TaSeS (R3m, No. 160), 2D form, 2 monolayers; LDA; density of states N(E) averaged over approximately EF ± 0.2 eV: 0.645 states/eV per atom